According to PBEsol on HSE06 geometries, the (Mn_Ga + V_N) complex in gallium nitride (charge +3, spin 2, about Cs symmetry, nucleus: Ga with 4 N at 1.92 to 1.98 Å, 2.97 Å from the atom with the most spin, mean of 2 alike) has a nuclear quadrupole coupling constant (NQCC) of gallium-69 of 15.0 MHz and a local spin population from Voronoi analysis of 0.014 electrons.